r2SCAN meta-GGA gives interstitial Li at the perfect screw dislocation in Ge (Fd-3m) (Burgers vector 1/2⟨110⟩, line along ⟨110⟩, core structure: glide set, reconstructed with a double period, one defect per 16.1 Å of line) a Li nearest-neighbour distance at the dislocation core (q = +1) of 2.78 Å, a Löwdin Q(Li), core site, charge state +1 of 0.75 e, a distance from the dislocation core center to the most stable site, q = +1 of 1.5 Å and a percentage excess in Voronoi volume, in the pristine core, at its preferred site in charge state +1 of 5.4 %.